[PET-OMat-S (machine-learned potential)] AgCd₂AlSe₄ (P1), P1 ordering, 50% unlike pairs: average volume per atom = 28 A^3/atom
[PBEsol] NiAu₃In (I4mm): average volume per atom = 16 A^3/atom
[PBEsol] PdAuBi₂ (P3̄m1), external pressure of 2 GPa: average volume per atom = 23 A^3/atom
[PET-OMat-S (machine-learned potential)] MnRu (Imma): average volume per atom = 13 A^3/atom
[PBEsol] W₅Te₈ (C2/m), uniaxially strained by -0.75% along [001]: average volume per atom = 23 A^3/atom
[PBEsol] SnPbSi₄CGe₅ (R3), biaxial ε∥ = +1.6%, (0001) plane: average volume per atom = 22 A^3/atom
[SevenNet-0 (machine-learned potential)] HfCuGa (Pnma): average volume per atom = 16 A^3/atom
[r²SCAN] SnSi₄O₉ (C2), external pressure of 6 GPa: average volume per atom = 11 A^3/atom